Computed values

Measurements on ZnS (β, F-43m) find a band gap of 3.54 eV (300 K). When zinc sulfide (space group P4₂/mnm) is calculated with HSE06 hybrid DFT, the calculated band-gap energy is 3.52 eV.
When Ti₅GeN₄ (space group R3̄m) is calculated with r2SCAN meta-GGA, the calculated band-gap energy is 0.00 eV.
We ran r2SCAN meta-GGA on Ca2Mg (space group Fddd) and found that its atomic volume is 36.6 Å³/atom.
When Nb₇Co₆Pt₂Au₄Hg₂Sn₇ (space group Amm2) is calculated with r2SCAN meta-GGA, the formation energy is -0.22 eV atom⁻¹.
We ran r2SCAN+rVV10 on NiAs-type vanadium phosphide (space group P6₃/mmc) and found that its maximum local magnetic moment is 1.09 μB, its saturation magnetization is 0.00 T, its abs(P(E_F)) is 0.00 % and its energy of the lowest non-ferromagnetic order relative to the ferromagnetic state is -47 meV per magnetic atom.
When the (101) surface plane of ε-zirconium dihydride (space group I4/mmm) is calculated with r2SCAN meta-GGA, the workfunction is 3.70 eV.
We ran r2SCAN meta-GGA on Cs₂KB₆O₁₀Br (space group Cm) and found that its STH binding energy is 0.55 eV and its self-trapped hole level depth is 2.01 eV.
We ran r2SCAN meta-GGA on a neutral Ti vacancy (V(Ti)) in Ti₁₁Si₅ (space group I422) (under titanium-rich conditions) and found that its ΔE_f is 0.08 eV.
When CaV2O6 (space group C2/m) is calculated with r2SCAN+U, the calculated smallest direct gap is 3.29 eV.
We ran r2SCAN meta-GGA on Zr3PS4 (space group R-3m) and found that its mass per unit volume is 4.01 g/cm3, its decomposition energy (negative if stable) is 123 meV/atom, its atomization energy per atom is 5.65 eV atom⁻¹ and its density of states at the Fermi energy is 0.32 per eV per atom.
When NiU₂O₆ (space group P321) is calculated with r2SCAN+U, the mass per unit volume is 8.80 g/cm3 and the decomposition energy (negative if stable) is -16 meV/atom.
When AgInSnSe2S2 (space group Imma) is calculated with r2SCAN+rVV10, the atomic volume is 23.9 Å³/atom.
When La₂OTe₂ (space group P2₁/c) is calculated with r2SCAN meta-GGA, the compression modulus is 40 GPa.
When Sc₁₀C₅Sb₄HF (space group P3m1) is calculated with r2SCAN meta-GGA, the shear modulus G is 65 GPa and the tensile modulus is 163 GPa.
We ran r2SCAN meta-GGA on TiTaAl2 (space group P4/mmm) and found that its current spin polarization (I_maj − I_min)/(I_maj + I_min) is 0.00 %, its minimum plasma frequency over all directions is 5.53 eV, its highest Drude plasma frequency along any direction is 5.72 eV, its ρλ is 9.8 10⁻¹⁶ Ω m², its resistivity times electron mean free path along the axis where the product is smallest is 9.1 10⁻¹⁶ Ω m² and its highest ρλ among the transport axes is 10.2 10⁻¹⁶ Ω m².
In experiments on PbAl2O4 (P21), the density is 5640 kg/m³. When lead aluminate (space group Ama2) is calculated with r2SCAN meta-GGA, the mass per unit volume is 5.47 g/cm3, the decomposition energy (negative if stable) is 18 meV/atom and the atomization energy per atom is 5.75 eV atom⁻¹.
We ran r2SCAN meta-GGA on the (021) surface plane of BaP₁₀ (space group Cmc2₁) (remark: may be polar) and found that its specific surface energy is 0.42 J m-2.
We ran r2SCAN+rVV10 on Ca3Th3F16 (space group P321) and found that its net magnetization is 0.00 Bohr magnetons per atom.
We ran r2SCAN+rVV10 on ZnVReO₇ (space group P3̄) and found that its net magnetization is 0.00 Bohr magnetons per atom.
We ran r2SCAN+rVV10 on Ba₂O(N₃)F (space group C2/c) and found that its compression modulus is 40 GPa.
When BaMgPd (space group P4/nmm) is calculated with r2SCAN meta-GGA, the atomic volume is 28.5 Å³/atom.
When SrCa₂Be₂ZnSi₃ (space group Cmcm) is calculated with DFT-LDA, the calculated band-gap energy is 0.00 eV.
When Tm₁₆SbTe₂₆ (space group C2) is calculated with r2SCAN+rVV10 (remark: 4f moments left out), the net magnetization is 0.00 Bohr magnetons per atom.
We ran r2SCAN meta-GGA on Pd13Be11Al2 (space group Cmmm) and found that its atomic volume is 11.6 Å³/atom.
We ran r2SCAN+rVV10 on RbH₂S₃ (space group C2) and found that its net magnetization is 0.00 Bohr magnetons per atom.
When BaLu2O4 (space group Cmcm) (ion: Cu, by: interstitial, directions: 1) is calculated with HSE06 (on a learned potential's structures, which DFT didn't relax again where its forces were small, with any size correction from that potential's own relaxations, and in HSE06's lattice), the copper interstitial migration energy along the most favorable pathway (HSE06) is 2.76 eV.
We ran r2SCAN meta-GGA on the (211) surface plane of Zr₂TiSi (space group P4₂/n) and found that its specific surface energy is 1.88 J m-2.
When PbBi₄Ge₅O₁₈ (space group Pm) is calculated with r2SCANh, the calculated smallest direct gap is 3.22 eV and the mass per unit volume is 6.53 g/cm3.
We ran HSE06 hybrid DFT on EuHfS₃ (space group Pnma) and found that its calculated smallest direct gap is 1.22 eV.
When Li2MgB4C4 (space group P21/m) is calculated with G0W0@r2SCAN, the calculated G0W0 band gap is 1.46 eV.
When CuHgTeBr (space group Pmma) is calculated with HSE06+D3, the calculated smallest direct gap is 1.49 eV and the mass per unit volume is 7.18 g/cm3.
When Nb₄WCN₄ (space group Amm2) is calculated with r2SCAN meta-GGA, the atomic volume is 10.8 Å³/atom.